With PBEsol ΔSCF on r²SCAN+rVV10 geometries, we obtain for a surface Si atom (bonded to 3 Ge, and to Cl of the adsorbate; 0.5 Å below the adsorbate-free surface's top heavy atom) beside reacted SiH2Cl2 (split into ClH2Si (on Ge) and Cl (on Si)) on p(2×2) asymmetric-dimer phase of clean Si<sub>0.5</sub>Ge<sub>0.5</sub>(100) (at a coverage of 0.82/nm²) (remark: its lab check passed, but had no case like this; one random arrangement of the alloy; other products may be lower) a core-level Si 2p3/2 binding energy (from the vacuum level of the adsorbate-free surface, calibrated to one measured line) of 105.04 eV and a core-level Si 2p3/2 binding-energy shift (relative to the substrate's own line) of 0.75 eV. Calculations on a Si atom (bonded to 3 Cl and Si) of intact adsorbed Si2Cl6 on OH-terminated amorphous HfO<sub>2</sub> (6.7 OH nm⁻²) (at a coverage of 0.84/nm²) with r²SCAN ΔSCF on r²SCAN+rVV10 geometries (remark: its lab check passed, but had no case like this; one small patch, and a learned potential made the glass; at best metastable, as a reacted form is lower) yield a core-level Si 2p3/2 binding energy (from the vacuum level of the adsorbate-free surface, calibrated to one measured line) of 106.48 eV.